DFT results

r²SCAN+U predicts that orthorhombic MgNi2(BO3)2 (#34) has a crystal density of 4.26 g/cm³ and a signed distance to the hull of all other phases (positive above) of -1 meV atom⁻¹.
GGA-PBE gives orthorhombic TlAgS (#62) a crystal density of 7.53 g/cm³, a signed distance to the hull of all other phases (positive above) of 17 meV atom⁻¹ and a cohesive energy per atom of 2.75 eV per atom.